{"compound": "amorphous InGaZnO4 with a low mass density of 4.75 g cm⁻³", "system": "Ga atom (bonded to 4 O; 2.65 Å from the defect) at interstitial H (charge +1; as a hydroxyl; nearest metals Zn at 2.4 Å, Zn at 2.4 Å, Ga at 2.7 Å, In at 2.9 Å and Zn at 3.4 Å)", "method": "LAK on r²SCAN geometries", "remark": "such values missed their lab check; a learned potential made the glass", "⁷¹Ga quadrupolar coupling constant C_Q [MHz]": 20.9}